With DFT-PBEsol, we obtain for the (100) surface of t-ZrO$_{2}$ (5.4 Å film) an E$_{vac}$ − E$_{VBM}$ of 4.74 eV.
Calculations on the (110) surface of chalcopyrite BeSnP$_{2}$ (5.7 Å film) with HSE06@PBE yield an E$_{vac}$ − E$_{VBM}$ of 5.68 eV.